First-principles data

crystal  symmetry  case  method  remark  formation enthalpy [eV]
Mo2Ru3Si3Ge2  P2/m  neutral antisite Ge on the Si sublattice (Ge_Si) (next to 2 Ge, 4 Mo, 4 Ru and 4 Si), 30-atom supercell, referenced to the pure elements  GGA-PBEsol  -  0.63
AgGaSe2O8  C2/m  neutral O-site vacancy (V_O) (site 1 of 3), 48-atom supercell, referenced to the pure elements  MACE-MPA-0+D3(BJ) (machine-learned potential)  -  0.89
PdNi7  Fm-3m  neutral Ni-on-Pd antisite, 32-atom cell, Ni-rich  PET-OMat-S (machine-learned potential)  -  0.04
MgCd2HgTe4  P3m1  neutral Te-site vacancy (V_Te) (next to 1 Hg and 3 Mg), 32-atom supercell, referenced to the pure elements  N12  doubtful: it includes the strain energy of another functional's geometry  2.08